Simulation summary

Calculations on TlTeS [P21] with HSE06 with spin-orbit coupling yield a bandgap calculated using HSE06 with SOC of 0.99 eV, a spin splitting at the top of the valence band with the HSE06 hybrid functional of 35 meV, a HSE06 k-linear spin-splitting coefficient at the VBM of 0.50 eV Å, a proportion of Rashba-type spin texture at the VB edge calculated with HSE06 of 64 %, a HSE06 share of the spin texture along one axis near the VBM of 92 % and a HSE06-calculated overall uniaxial share of spin polarisation at the valence band edge of 91 %.